DFT results

compound & space group & method & remark & formation energy referenced to the I4/mmm phases of Sr$_{2}$RuO$_{4}$ and Sr$_{2}$IrO$_{4}$ [meV/atom] \\
\hline
IrO$_{8}$RuSr$_{4}$ & Cmmm, orthorhombic & MACE-MPA-0 (machine-learned potential) & doubtful: the cell and its end members may not have kept one structure & -1.041 \\